Computed values

1. the first intermediate in the aqueous cleavage of the In-Sb bond of InCl2(H2O)-SbH2 (a cluster model of InSb) by HCl, 3 further explicit waters, etchant at 1 mol/L, its parts already together, a path on which the metal first binds the new group; at this point: with the bond whole and a new group other than water on the metal: B3LYP-D4/C-PCM In–Sb(leaving group) distance 2.790 Å
2. a-InGaZnO (In:Ga:Zn = 3:1:2), O atom (bonded to 2 Ga and 1 Zn; to 1 In and 2 Ga without the defect; 2.97 Å from the defect) at an O vacancy holding two H (charge +2; as one H on metal and a hydroxyl; the missing O was bonded to 1 In, 1 Ga and 2 Zn; nearest metals Zn at 1.7 Å, Ga at 2.0 Å, Zn at 2.1 Å, In at 3.0 Å and Ga at 3.4 Å): HSE06 on r2SCAN geometries (remark: such values missed their lab check; a learned potential made the glass; includes a lasting rearrangement of the glass) NQCC C_Q for ¹⁷O 5.24 MHz
3. amorphous In-Ga-Zn oxide (In:Ga:Zn = 1:3:2), O atom (neighbours Ga at 1.85 Å (which has 4 O), Ga at 1.86 Å (4 O), In at 2.15 Å (5 O)), defect-free, quenched sample 3, 1 eV broadening, energy scale calibrated to ZnO's measured peak: LAK with a full core hole on r2SCAN geometries (remark: not checked against measurements; a learned potential made the glass) absolute height of the 1st of 2 peaks in the oxygen K-edge absorption spectrum 1.05 Mb, σ_peak (O K-edge, 2nd of 2 peaks) 0.95 Mb
4. rutile TiO2 with 2 La for Ti and 1 O vacancy in 8 formula units, lowest arrangement found, (001) film at -2% biaxial strain, space group P1, the ideal rutile cell's axes a ≤ b, single domain at 0 K and fixed strain: PBEsol (remark: the same calculation in r2SCAN+rVV10 missed its lab check; the rutile cell is partly reconstructed; undoped rutile TiO2 comes out much too soft) Tr(ε_static)/3 23.4, static out-of-plane permittivity 27.4, static dielectric constant ε_0 in the a direction 21.1, static dielectric constant along b 21.3, ε_c(0) 27.7
5. a-InGaZnO4, O atom (bonded to 2 In, 1 Ga and 1 Zn; 3.19 Å from the defect) at an O vacancy holding two H (charge 0; as two H on metals; the missing O was bonded to 1 In and 2 Ga; nearest metals Ga at 2.0 Å, Ga at 2.0 Å, In at 2.4 Å, Zn at 2.9 Å and Zn at 3.0 Å): r²SCAN (remark: not checked against measurements; a learned potential made the glass; with the core hole its sign may differ) O 1s XPS binding energy shift (initial-state approximation) referenced to the mean of all O sites in the defect-free film -0.03 eV, initial-state O 1s core-level shift (CLS) from the same atom's binding energy in the pristine structure 0.01 eV
6. α-alumina (R-3c), substitutional Sb impurity at the Al site, charge 0, atom: Sb with 6 O at 2.12 to 2.25 Å, part of the defect: HSE06 ΔSCF on r2SCAN geometries (remark: such values missed their lab check, which had only other elements) Sb 3d core-level binding energy shift relative to substitutional Sb on the Al site in charge state +2 -2.74 eV
7. AlSb (F-43m), H on Sb's site, charge -2, H relaxed off the site, like an interstitial beside a vacancy, no free-carrier scattering, 1e20 defects/cm³: HSE06 (partly with r2SCAN force constants) + T-matrix and Boltzmann transport (remark: the same calculation in r2SCAN missed its lab check on dopants that give free carriers; the defect's scattering is probably a little low; from a small supercell, whose images affect the defect strongly; rough, as an atom is too loosely held to be harmonic) mode-averaged phonon-defect scattering rate at 0.5 THz with only the interatomic force constants (IFCs) perturbed 26 ns⁻¹, mode-averaged phonon-defect scattering rate at 1 THz with only the interatomic force constants (IFCs) perturbed 270 ns⁻¹, mode-averaged phonon-defect scattering rate at 1.5 THz with only the interatomic force constants (IFCs) perturbed 96 ns⁻¹, mode-averaged phonon-defect scattering rate at 2 THz with only the interatomic force constants (IFCs) perturbed 85 ns⁻¹, mode-averaged phonon-defect scattering rate at 3 THz with only the interatomic force constants (IFCs) perturbed 96 ns⁻¹
8. LaAlO3 with the perovskite structure, (111)-oriented film under -2% biaxial strain, space group C2/m, pseudocubic axes with a ≤ b ≤ c, single domain, 0 K, constant strain: PBEsol (remark: not checked against measurements) relative permittivity normal to the film between −1 and +1 MV/cm 25.1, induced OOP polarization at a bias field of 1 MV/cm 2.14 μC/cm², energy density ∫E dP on charging to 1 MV/cm along the surface normal 1.07 J/cm³
9. a-InGaZnO (In:Ga:Zn = 1:3:6), O atom (neighbours Ga at 1.82 Å (which has 4 O), Ga at 1.84 Å (4 O), Zn at 2.12 Å (4 O); 2.24 Å from the defect) at an O vacancy (charge +2; the missing O was bonded to 1 Ga and 3 Zn; nearest metals Zn at 1.9 Å, Zn at 2.4 Å, Ga at 2.8 Å, Zn at 3.0 Å and Zn at 3.1 Å), broadening width 1 eV, energies corrected to reproduce the experimental peak in ZnO: r2SCAN with half a core hole (remark: such values missed their lab check; a learned potential made the glass) oxygen K-edge XAS onset (0.25 Mb cross-section threshold) 532.28 eV, O K-edge XAS centroid (528–548 eV) 539.07 eV, O K-edge XANES peak energy (peak 1 of 2) 534.4 eV, E_peak (O K-edge XAS, 2nd of 2 peaks) 538.1 eV
10. CHC adlayer on the Ir(211) surface, surface cell area 1.09 nm²: rev-vdW-DF2 (remark: at best metastable in rev-vdW-DF2) E_f per adsorbate at 10.1 nm⁻² (average, referenced to CH4(g) and H2(g)) 2.91 eV
11. H/Si(001)-(2×1) (fully covered apart from the reacting sites), gain peak (mostly the antisymmetric Ge-H stretch of GeH3 bonded to Ge) in the infrared difference spectrum (after less before, reacting groups only, field normal to the surface, 20 cm-1 line width) of the step GeH4(g) → GeH3* + H* (at the two atoms of one dimer (bare Ge and bare Ge)), cell area 2.4 nm²: r2SCAN+rVV10 (remark: the product may have lower forms) harmonic vibrational wavenumber ν̃ 2139 cm-1
12. m-HfO2 (-101) slab in vacuum (P21/c, 8 cation layers), 3 HF adsorbed on each surface per 35 Å² cell: r2SCAN+rVV10 (remark: not checked against measurements) cation-plane spacing d(1–2), numbered from the outermost plane, mean of top and bottom 1.959 Å, cation-plane spacing d(2–3), numbered from the outermost plane, mean of top and bottom 1.987 Å, cation-plane spacing d(3–4), numbered from the outermost plane, mean of top and bottom 1.965 Å, cation-plane spacing d(4–5), numbered from the outermost plane, mean of top and bottom 1.968 Å
13. reaction HfBr* → Hf* + Br* on Si-terminated HfSi(210) (axes b < c < a): harmonic transition-state theory on optB88-vdW//rev-vdW-DF2 (remark: the same calculation in rev-vdW-DF2 missed its lab check on barriers) lg(k_fwd/s⁻¹) at 200 °C 2.0, lg(k_fwd/s⁻¹) at 300 °C 3.8, lg(k_fwd/s⁻¹) at 400 °C 5.1, lg(k_rev/s⁻¹) at 300 °C, site-normalised, unit coverages 11.8
14. surface decomposition of SiH2Cl2* to SiHCl2* + H* on the Si termination of NbSi2(10-12): harmonic transition-state theory on rev-vdW-DF2 (remark: this method missed its lab check on barriers) lg(k_fwd/s⁻¹) at 200 °C 13.0, lg(k_fwd/s⁻¹) at 300 °C 13.1, lg(k_fwd/s⁻¹) at 400 °C 13.1, lg(k_rev/s⁻¹) at 300 °C, site-normalised, unit coverages 9.4, base-10 logarithm of the reactive sticking coefficient at 300 °C 0.0
15. tetragonal (P42/nmc) ZrO2 with Ge on 9.38% of the cation sites, stress-free, one quasi-random Zr29Ge3O64 cell: r2SCAN+rVV10 Ge effective coordination number 4.0, mean bond length at Ge sites 1.793 Å, Zr effective coordination number 6.5, mean bond length at Zr sites 2.145 Å, O effective coordination number 2.9, mean bond length at O sites 2.086 Å
16. Mg-doped monoclinic Hf0.5Zr0.5O2 (P21/c) with Mg on 6.25% of cation sites and charge-compensating vacancies on 3.12% of O sites, relaxed lattice parameters and positions (zero stress), one Hf15Zr15Mg2O62 SQS, no configurational averaging: r²SCAN (remark: not checked against measurements) mean high-frequency relative permittivity 4.56
17. cyclo[C(CHCH3)CHCHCHCH] adsorbed on Ni-terminated δ-Ni2Si(100) (axes b < a < c): detailed balance with unit sticking on rev-vdW-DF2 (remark: this method missed its lab check on binding energies) log10(k_d/s⁻¹) for desorption at 200 °C -9.8, log10(k_d/s⁻¹) for desorption at 300 °C -4.8, log10(k_d/s⁻¹) for desorption at 400 °C -1.4
18. unimolecular decomposition of the free AlH2F cation to F + AlH2⁺: ωB97M-V//ωB97X-D3(BJ) (remark: not checked against measurements) energy of dissociation at 0 K 2.76 eV
19. amorphous SiO2 with 4.1 OH groups/nm², Cl atom (in Cl2Hf; bonded to Hf; one of 2 alike) of the adsorbed product of the step O-H* + O-HfCl3* → (O)2HfCl2* + HCl (earlier: HfCl4 binds at O-H and loses Cl as HCl), surface coverage 0.69 nm⁻²: r2SCAN on r2SCAN+rVV10 geometries (remark: one small patch, and a learned potential made the glass; the surface is metastable, as it has a lower form; the product may have lower forms) initial-state Bader charge of Cl (no core hole) -0.62 e, net Bader charge of the core-ionized chlorine atom, core-hole charge included 0.12 e, Bader electrons gained by the adsorbate upon core-hole creation (overestimates the charge transfer) 0.19, range of initial-state Cl 2p3/2 core-level shifts among like atoms (max − min) 0.14 eV
20. amorphous ternary oxide containing indium and gallium in a mole ratio of 1 to 2, Ga atom (bonded to 4 O; 3.71 Å from the defect) at interstitial H (charge -1; as H on metal; nearest metals In at 1.8 Å, Ga at 1.9 Å, Ga at 3.2 Å, In at 3.3 Å and Ga at 3.7 Å): HSE06 on r2SCAN geometries (remark: such values missed their lab check; a learned potential made the glass; usually not the lowest form at this charge) ⁷¹Ga NMR quadrupolar coupling parameter C_Q 21.7 MHz
21. amorphous ternary oxide containing indium and gallium in a mole ratio of 1 to 1, O atom (neighbours Ga at 1.83 Å (which has 4 O), Ga at 1.87 Å (4 O), In at 2.09 Å (5 O)), non-defective cell, melt-quench realization 3, spectrum broadened by 1 eV, photon energies calibrated using the experimental ZnO peak: r2SCAN with half a core hole (remark: such values missed their lab check; a learned potential made the glass) oxygen K-edge XAS onset (0.25 Mb cross-section threshold) 532.82 eV, O K-edge XAS centroid (528–548 eV) 539.05 eV, O K-edge XANES peak energy (peak 1 of 3) 535.2 eV, E_peak (O K-edge XAS, 2nd of 3 peaks) 537.4 eV, E_peak (O K-edge absorption, peak 3 of 3) 546.3 eV
22. aqueous Si(OSiH3)(OH)F-OSiH3 + HF reaction (Si–O cleavage, SiO2 cluster model), 3 additional explicit water molecules, 1 M etchant, associative pathway, not the lowest path found: PBE0-D3(BJ)/SMD//B3LYP-D4 (remark: this method missed its lab check) activation free energy at 25 °C (largest rise from the reactants or any earlier minimum) 48.2 kJ mol⁻¹
23. reaction Sc(MeCp)* → Sc(cyclo[C(CH2)CHCHCHCH])* + H* on Al/Sc-terminated Al3Sc(111): r2SCAN+rVV10//rev-vdW-DF2 (remark: the same calculation in rev-vdW-DF2 missed its lab check; the barrier may be too low, as DFT didn't follow the whole path) forward barrier E_a,fwd, referenced to the adsorbed reactant 1.09 eV
24. the reaction SiCH3* + H* → CH4* + Si* on Si-terminated ZrSi2(021) (axes c < a < b): rev-vdW-DF2 (remark: this method missed its lab check) reaction barrier referenced to the separately adsorbed reactants 2.40 eV
25. amorphous TiO2 with 4.1 OH/nm², tetrakis(dimethylamido)hafnium adsorbed on a full inhibitor layer of butanethiol (bound by BuSH + OH* → C4H9S* + H2O; 2.7 per nm²), 1.46 nm² supercell: rev-vdW-DF2//r2SCAN+rVV10 (remark: not checked against measurements; one patch of a glass that a learned potential made) adsorption energy of the intact molecule, negative when bound -1.59 eV
26. polar orthorhombic ZrO2 (space group 29) with cation-site Sc at 6.25% and compensating O vacancies on 1.56% of the O sublattice, (001) film, +3% biaxial strain, one Zr30Sc2O63 SQS: LDA (remark: not checked against measurements) mean strain-clamped static permittivity, electronic plus ionic 27.8, low-frequency dielectric constant along the growth direction at constant strain 28.5, mean high-frequency relative permittivity 5.44, static dielectric tensor component ε_11 at fixed strain, with 1 along the long axis a 23.1, ε_22^S (static) 31.7, polar-axis (c) static dielectric constant, strain-clamped 28.5
27. Σ99 (7 7 10)[1-10] symmetric tilt grain boundary in bcc Mo: LAK + Landauer transport (remark: the same calculation in r2SCAN missed its lab check) ASR (area-specific resistance) 0.782 fΩ m², mean electron reflection probability 47.5 %, Landauer conductance per unit cross-sectional area 0.6075 ×10¹⁵ S/m²
28. the aqueous equilibrium [As(OH)3] + H4SiO4 ⇌ [As(H3SiO4)(OH)2] + H2O, ligand, in any protonation state: silicate: ωB97M-V/SMD//B3LYP-D4 with no outer waters (remark: not checked against measurements, and ωB97M-V/SMD's mean absolute error on binding constants is 8.1 log units) log K_eq at 25 °C -0.9, ΔG°_rxn(25 °C) 4.9 kJ mol⁻¹
29. interstitial sulfur at an asymmetric 70° grain boundary in hexagonal close-packed ruthenium, boundary planes (10 -6 -4 1)/(8 -6 -2 -9), MLFF-screened site, rank 69 out of 76 counting from the most stable, areal solute concentration 0.99 atoms/nm²: r2SCAN + Landauer transport (remark: this method missed its lab check on pure metals' clean boundaries) Δγ_GB (specific resistance change from the clean GB) 0.133 fΩ m², ASR (area-specific resistance) 0.892 fΩ m², electron reflection coefficient R (mean), (10 -6 -4 1) side incidence 55.8 %, electron reflection coefficient R (mean), (8 -6 -2 -9) side incidence 61.1 %, Landauer conductance per unit cross-sectional area 0.6554 ×10¹⁵ S/m²
30. acid dissociation [Sc(OH)2(H2O)4]⁺ ⇌ [Sc(OH)3(H2O)3] + H⁺ in water: ωB97M-V/C-PCM//B3LYP-D4 with no outer waters and a literature proton hydration energy (remark: the same calculation in ωB97M-V/SMD missed its lab check; a structure keeps a stray imaginary mode) −log K_a at 25 °C 5.8
31. WSi2 (I4/mmm), Ti on Si's site, rich limits set by the pure elements or spontaneous vacancies, ignoring other compounds: RPBE on r2SCAN geometries (remark: not checked against measurements; may not be converged with the cell's size) E_sol(Ti), W-rich, μ_Ti = E_bulk(Ti) 0.46 eV, E_sol(Ti), Si-rich, μ_Ti = E_bulk(Ti) 0.91 eV
32. hydrogen-terminated diamond (111) surface with one H on each surface C, band of the skeletal bend at Mo bonded to C, Cl and two O (mixed with the Mo-Cl stretch of Cl bonded to Mo; one mode per cell) at the reacting site after the step C-H* + MoO2Cl2 → C-MoO2Cl* + HCl, cell area 0.9 nm²: rev-vdW-DF2 (remark: the product may have lower forms; less sure, as it couples to atoms that were held) harmonic vibrational wavenumber ν̃ 342 cm-1